fluorinated wurtzite ZnO(10-10), with 11.9 F per nm², Cl atom (bonded to 2 Zn of the surface) of reacted AlCl3 (split into AlCl2 (on F and O) and Cl (on Zn)), coverage 0.75 per nm²; r2SCAN+rVV10 (remark: the surface is metastable, as it has a lower form; other products may be lower); minimum Cl–Zn bond distance to the substrate: 2.27 Å; maximum bond length r_max(Cl–Zn_surf): 2.29 Å; height relative to the topmost heavy atom of the surface before adsorption: -0.1 Å